crystal & symmetry & system & theory & remark & result \\
\hline
La$_4$SnGe$_3$ & Cm & (010) plane strained biaxially by -3% & TASK & - & calculated energy gap 0.0 eV \\
Ir$_3$In & I4/mmm & - & PBEsol & - & frequency of the lowest Γ-point optical mode (negative values denote imaginary frequencies) 120.3 cm-1; basal-plane ρ$_e$-ph at 300 K 30.09 uOhm cm; phonon-limited resistivity along the c axis at 300 K 65.59 uOhm cm; electron-phonon coupling constant λ 0.346; mean free path l$_e$ of conduction electrons at 300 K 7.112 nm \\
GeFBr & C2/m & - & HSE06 & - & calculated energy gap 3.6 eV \\
BaCaS$_2$ & R-3m & - & PET-MAD-S 1.6 (machine-learned potential) & without LO-TO splitting & maximum zone-center phonon frequency (no LO-TO splitting) 253 cm-1 \\